Calculated properties

tetragonal Ag2MgGeTe4(110) slab (I-4, no. 82) / r2SCAN meta-GGA / surface energy per unit area 0.40 J/m^2
Ca4Ni2CuC5 (C2/m), (001) surface, no spin / r2SCAN meta-GGA / surface energy per unit area 0.91 J/m^2
L21 Pd2MnIn(211) slab / r2SCAN meta-GGA / surface energy per unit area 1.37 J/m^2
triclinic Cu7V6O19(010) slab (P-1, no. 2) / r2SCAN+U+rVV10 / surface energy per unit area 0.75 J/m^2
hexagonal Nb3AsTe3(10-10) slab (P6_3/m, no. 176) / r2SCAN+rVV10 / surface energy per unit area 0.94 J/m^2
orthorhombic germanium diarsenide(010) slab (Pbam, no. 55) / r2SCAN+D4 / surface energy per unit area 0.16 J/m^2
Li2MgF4 (P4122), (100) surface / r2SCAN meta-GGA / surface energy per unit area 0.63 J/m^2
K2SiN2 (Ibam), (010) surface / r2SCAN meta-GGA / surface energy per unit area 0.39 J/m^2
orthorhombic CrFe4(113) slab (Fmmm, no. 69) / r2SCAN meta-GGA / surface energy per unit area 2.72 J/m^2
triclinic W11Al4(100) slab (P-1, no. 2) / r2SCAN meta-GGA / surface energy per unit area 2.84 J/m^2
Zr2Pd3Cd (P4mm), (110) surface / r2SCAN meta-GGA / surface energy per unit area 1.43 J/m^2
monoclinic K3Bi2I6Br3(100) slab (P2_1/c, no. 14) / r2SCAN+rVV10 / surface energy per unit area 0.19 J/m^2
rhombohedral Sm2Co5Ga2(10-17) slab (R-3m, no. 166) / r2SCAN meta-GGA / surface energy per unit area 1.60 J/m^2
L12 CrPt3 (Pm-3m), (110) surface / r2SCAN meta-GGA / surface energy per unit area 2.19 J/m^2
triclinic BaHf7IrO16(11-1) slab (P1, no. 1) / r2SCAN meta-GGA (remark: may be polar) / surface energy per unit area 1.09 J/m^2
monoclinic Ge5TeSe4(101) slab (C2/m, no. 12) / r2SCAN+rVV10 / surface energy per unit area 0.34 J/m^2
tetragonal Al2SiSe(101) slab (I-42d, no. 122) / r2SCAN meta-GGA (remark: may be polar) / surface energy per unit area 0.91 J/m^2
Zr3InC2 MAX phase(10-10) slab / r2SCAN meta-GGA / surface energy per unit area 1.87 J/m^2
rhombohedral Fe3Ge2(0001) slab (R-3m, no. 166) / r2SCAN meta-GGA / surface energy per unit area 1.40 J/m^2
cubic perovskite SrNbO3 (Pm-3m), (110) surface / r2SCAN+rVV10 / surface energy per unit area 1.69 J/m^2
cubic HfAl2(211) slab (Fd-3m, no. 227) / r2SCAN meta-GGA / surface energy per unit area 1.79 J/m^2
rhombohedral Zr3O2(10-11) slab (R-3c, no. 167) / DFT (PBEsol) / surface energy per unit area 1.87 J/m^2
cubic Bi3Ga5O12(211) slab (Ia-3d, no. 230) / r2SCAN meta-GGA / surface energy per unit area 1.12 J/m^2
cubic BaPbO3 (Pm-3m), (110) surface / r2SCAN+rVV10 / surface energy per unit area 1.15 J/m^2
hexagonal ThNiAl(21-30) slab (P-62m, no. 189), non-spin-polarized / r2SCAN meta-GGA / surface energy per unit area 1.56 J/m^2
Zr2Cu2In (P42/mnm), (112) surface / r2SCAN meta-GGA / surface energy per unit area 1.83 J/m^2
Ca2CuZn2P3 (P63/mmc), (0001) surface / r2SCAN+rVV10 / surface energy per unit area 0.74 J/m^2
hexagonal CdMoN2(10-13) slab (P6_3mc, no. 186) / r2SCAN+rVV10 / surface energy per unit area 1.76 J/m^2
Fe2O2(TeO3) (P21/c), (111) surface / r2SCAN+U / surface energy per unit area 0.71 J/m^2
AlAsO4 (I-4), (101) surface / r2SCAN meta-GGA (remark: may be polar) / surface energy per unit area 1.27 J/m^2
hexagonal ScAgSn(20-21) slab (P-62m, no. 189) / r2SCAN meta-GGA / surface energy per unit area 1.08 J/m^2
orthorhombic Ce2Pd9Sb3(001) slab (Cmcm, no. 63) / r2SCAN meta-GGA / surface energy per unit area 1.18 J/m^2